an adsorbed tungsten atom on freestanding single-layer WS$_{2}$ (2H phase) under a biaxial tensile strain of 2% was studied in dielectric-dependent range-separated hybrid r²SCAN, where its lowest-energy charge state for a mid-gap Fermi level equals 0.00 e, its upper limit of the stable charge-state range equals 1 e and its most negative stable charge state equals -1 e.